First-principles data

CuSeO₄ (space group C2/c, monoclinic), tantalum incorporated on the selenium sublattice (TaSe), site fraction 1/6 by MACE-MPA-0 (machine-learned potential) -> energy of substitution -6.3 eV
V₂AlC MAX phase (space group P6₃/mmc, hexagonal), palladium incorporated on the aluminum sublattice (Pd(Al)), site fraction 1/8 by DFT (PBEsol) -> energy of substitution 0.2 eV
stannite-type Cu₂HgSiTe₄, molybdenum incorporated on the silicon sublattice (MoSi), site fraction 1/5 by DFT (PBEsol) -> energy of substitution 1.6 eV
ZnInAlTe4 (space group I-4), Pb substituting for In, 1 in 8 by DFT-LDA (remark: doubtful: it includes the strain energy of another functional's geometry) -> energy of substitution 1.1 eV
In5AlPSb5 (space group P1), Cd substituting for In (site 2 of 5), 1 in 20 by r2SCAN meta-GGA -> energy of substitution 0.4 eV
KBa₃Nb₄O₁₂ (space group P4/mmm, tetragonal), carbon incorporated on the oxygen sublattice (CO) (site 3 of 3), site fraction 1/24 by WC (remark: doubtful: it includes the strain energy of another functional's geometry) -> energy of substitution 6.5 eV
CrNbCN (space group P4/mmm, tetragonal), phosphorus incorporated on the nitrogen sublattice (PN), site fraction 1/8 by HSE06 hybrid DFT (remark: doubtful: it includes the strain energy of another functional's geometry) -> energy of substitution 2.4 eV
InGaO₃ II, vanadium incorporated on the gallium sublattice, site fraction 1/6 by DFT (PBEsol) -> energy of substitution -0.1 eV
Ba₃MnSb₂O₉ (space group P3̄m1, trigonal), bismuth incorporated on the antimony sublattice (BiSb), site fraction 1/4 by SCAN+rVV10 (remark: doubtful: it includes the strain energy of another functional's geometry) -> energy of substitution 1.3 eV
In2GaP2As (space group Cm), Cd substituting for In (next to 1 As and 3 P), 1 in 12 by r²SCAN+rVV10 (remark: doubtful: it includes the strain energy of another functional's geometry) -> energy of substitution 1.1 eV
YPtPdIn (space group F4̄3m, cubic), copper incorporated on the platinum sublattice (CuPt), site fraction 1/8 by r2SCAN meta-GGA -> energy of substitution 1.5 eV
stannite-type Cu₂CdSnSe₄, vanadium incorporated on the copper sublattice, site fraction 1/8 by GAM (remark: doubtful: it includes the strain energy of another functional's geometry) -> energy of substitution 0.7 eV
In₄Ga₄As₃Sb₅ (space group Pmm2, orthorhombic), selenium incorporated on the arsenic sublattice (SeAs) (site 3 of 3), site fraction 1/6 by SevenNet-0 (machine-learned potential) -> energy of substitution -0.5 eV
TiAgZn₆ (space group P4/mmm, tetragonal), gold incorporated on the zinc sublattice (AuZn) (next to 2 Ag, 2 Ti and 8 Zn), site fraction 1/24 by r2SCAN meta-GGA -> energy of substitution -0.5 eV
Ti3Al (space group P63/mmc), Ni substituting for Ti, 1 in 18 by DFT (PBEsol) -> energy of substitution 0.4 eV
InGaN₂ (space group Cm, monoclinic), carbon incorporated on the nitrogen sublattice (CN) (site 8 of 8), site fraction 1/16 by AM05 (remark: doubtful: it includes the strain energy of another functional's geometry) -> energy of substitution 3.4 eV